monoclinic V5TaN3 (Cm) by r²SCAN → enthalpy of formation -1.05 eV/atom